| Formula | Symmetry | Case | Method | Result | measured |
|---|---|---|---|---|---|
| MnIr3 | I4/mmm, tetragonal | - | r²SCAN | density 18.80 g/cm³; energy above competing phases 16 meV/atom; cohesive energy 6.37 eV/atom; states at Fermi level 0.88 per eV per atom | - |
| Li2MgSi | P-43m, cubic | - | r²SCAN | density 1.72 g/cm³; energy above competing phases 7 meV/atom; cohesive energy 2.66 eV/atom | - |
| Bi13O20 | I23, cubic | - | r2SCAN+rVV10 | density 9.40 g/cm³; energy above competing phases 25 meV/atom; cohesive energy 4.04 eV/atom | - |
| TaVB4 | P6/mmm, hexagonal | - | r2SCAN+rVV10 | density 9.01 g/cm³; energy above competing phases 31 meV/atom; cohesive energy 7.16 eV/atom; states at Fermi level 0.36 per eV per atom | - |
| CuZr4Te8 | F-43m | - | r²SCAN | density 6.08 g/cm³; energy above competing phases 35 meV/atom; cohesive energy 4.40 eV/atom; states at Fermi level 0.36 per eV per atom | - |
| Cs24Cr7O24(AsO4) | P1, triclinic | - | HSE06 | density 4.70 g/cm³; energy above competing phases 16 meV/atom | - |
| In2VO5 | Pna21 | - | r2SCAN+U | density 6.39 g/cm³; energy above competing phases 0 meV/atom | In2VO5 (Pnma): density 6.52 g/cm³ (single crystal, measured density) |
| Dy30O43(SO2) | P-1, triclinic | NSP calculation | r²SCAN | density 8.93 g/cm³ | - |
| NbMo3B4 | Amm2, orthorhombic | - | r²SCAN | density 8.34 g/cm³; energy above competing phases 7 meV/atom; cohesive energy 6.61 eV/atom; states at Fermi level 0.38 per eV per atom | - |
| NiAl7Ru8O32 | P-1, triclinic | - | r²SCAN | density 5.53 g/cm³; energy above competing phases 17 meV/atom; cohesive energy 5.43 eV/atom | - |
| Gd8TaNb7O32 | C2, monoclinic | - | r²SCAN | density 7.09 g/cm³; energy above competing phases 1 meV/atom; cohesive energy 7.09 eV/atom | - |
| CoNi2Bi2S2 | C2/m, monoclinic | - | r²SCAN | density 8.54 g/cm³; cohesive energy 3.76 eV/atom; states at Fermi level 0.29 per eV per atom | - |
| La4SI5 | C2/m, monoclinic | - | r2SCAN+rVV10 | density 5.63 g/cm³; energy above competing phases -6 meV/atom; cohesive energy 4.50 eV/atom; states at Fermi level 0.29 per eV per atom | - |
| Ba2Al7Si | P4mm, tetragonal | - | r²SCAN | density 3.53 g/cm³; energy above competing phases 19 meV/atom; cohesive energy 3.67 eV/atom; states at Fermi level 0.25 per eV per atom | - |
| Sr2Pt4Si2As | I-4m2, tetragonal | - | r²SCAN | density 10.09 g/cm³; energy above competing phases 60 meV/atom; cohesive energy 5.25 eV/atom; states at Fermi level 0.33 per eV per atom | - |
| SrLa8Ir4 | I4/m, tetragonal | - | r²SCAN | density 6.97 g/cm³; energy above competing phases 6 meV/atom; cohesive energy 5.37 eV/atom; states at Fermi level 0.84 per eV per atom | - |
| NiAuBi2 | P-3m1 | - | r2SCAN+rVV10 | density 12.66 g/cm³; energy above competing phases -10 meV/atom; cohesive energy 3.47 eV/atom; states at Fermi level 0.44 per eV per atom | - |
| La2ZrO5 | Pnma | - | r²SCAN | density 5.95 g/cm³; energy above competing phases 20 meV/atom; cohesive energy 7.21 eV/atom | - |
| NaNb3O8 | P21/m | no spin | r²SCAN | density 3.85 g/cm³; cohesive energy 6.33 eV/atom | - |
| ScRhIn | P-62m | - | r2SCAN+rVV10 | density 7.92 g/cm³; energy above competing phases 70 meV/atom; cohesive energy 4.99 eV/atom; states at Fermi level 0.63 per eV per atom | - |
| Ag8Mg3Ga4TaF28 | P1, triclinic | - | r²SCAN | density 5.56 g/cm³; energy above competing phases 124 meV/atom; cohesive energy 4.12 eV/atom | - |
| Ge2As2Te5 | P-3m1, trigonal | - | vdW-DF-cx | density 6.44 g/cm³; energy above competing phases 4 meV/atom | density 6.3 g/cm³ (trigonal, X-ray density) |
| Ba3Er2O5Te | P4/mmm, tetragonal | - | r²SCAN | density 6.96 g/cm³; energy above competing phases 7 meV/atom | - |
| MgP4 | P2_1/c, monoclinic | - | r²SCAN | density 2.49 g/cm³; energy above competing phases -111 meV/atom; cohesive energy 3.45 eV/atom | density 2.56 g/cm³ (CdP4 type, powder, directly measured density) |